Simulation summary

1. adsorbed SiH<sub>2</sub>I<sub>2</sub> → adsorbed SiHI<sub>2</sub> + adsorbed H on Co/Si-terminated CoSi(100) bearing 0.6 iPr-dad ligands per nm², 1.56 nm² cell, iPr-dad: 1,4-diisopropyl-1,4-diazabutadiene: harmonic transition-state theory on rev-vdW-DF2 (remark: this method missed its lab check on clean surfaces' barriers; an adsorbed state may be short-lived) log10 of the backward rate constant in s⁻¹ (300 °C, per site at unit coverages) 7.6
2. the reaction CO2* → CO* + O* on Ru(10-15) precovered with 8.9 CO per nm², 1.35 nm² cell: harmonic transition-state theory on RPBE//rev-vdW-DF2 (remark: the layer rearranges into a higher form than its reference, and a lower one may exist; the search may have missed a lower arrangement of the layer) log10 of the backward rate constant in s⁻¹ (300 °C, per site at unit coverages) 4.8
3. reaction Rh(MeCp)(chd)* + H* → Rh(chd)* + MeCpH* on Rh(100), MeCpH: 1-methylcyclopentadiene, chd: 1,3-cyclohexadiene: harmonic transition-state theory on optB88-vdW//rev-vdW-DF2 (remark: the same calculation in rev-vdW-DF2 missed its lab check on barriers; the path may rise further; only an estimate, as no saddle converged) log10 of the backward rate constant in s⁻¹ (300 °C, per site at unit coverages) -6.2
4. reaction H2O* + O* → 2 OH* on Ni-terminated δ-Ni2Si(100) (axes b < a < c) precovered with 15.3 Si per nm², A = 1.05 nm²: harmonic transition-state theory on RPBE//rev-vdW-DF2 log10 of the backward rate constant in s⁻¹ (300 °C, per site at unit coverages) 9.3